Simulation summary

At the DFT-r2SCAN level, the (10-13) surface of Nb2MnFe3 (P63/mmc) shows a surface energy σ of 2.61 J/m².
According to DD-r²SCANH with spin-orbit coupling, CdAg2GeTeSe3 (P1) has a calculated electronic band gap of 1.15 eV.
According to the study of doping limits (r²SCAN, against HSE06's band edges), Al4GeC4 (P63mc) has an E_CBM − E_pin for n-type doping of 1.17 eV and a VBM-referenced Fermi energy at the hole-doping limit of 0.16 eV.
At the r²SCAN+rVV10 level, the Sn2Zn2Sb3As(20-1) surface (C2) shows a surface energy σ of 0.72 J/m².
According to DFT-HSE06, TcP3 (Pnma) has a calculated Eg (direct) of 0.96 eV and a calculated fundamental gap including spin–orbit effects of 0.92 eV.
According to DFT-HSE06, monoclinic scandium oxyfluoride (P21/c) has a calculated Eg (direct) of 6.54 eV.
At the DFT-r2SCAN level, NiIrP (F-43m) shows a net spin moment of 0.00 μ_B/atom.
According to DFT-r2SCAN, HgCu2PbSeS3 (Cm) has an average volume per atom of 22.9 A^3/atom.
According to DFT-HSE06, AlZnLa3S7 (P63) has a calculated electronic band gap of 3.31 eV.
At the r²SCAN+rVV10 level, the (11-2) surface of As4Te4 (P21/c) shows a surface energy σ of 0.24 J/m².
According to r²SCAN+rVV10, BaPd2Ga (Pmmn) has a net spin moment of 0.00 μ_B/atom.
According to DFT-r2SCAN, thortveitite-type indium germanate (C2/m) has a net spin moment of 0.00 μ_B/atom.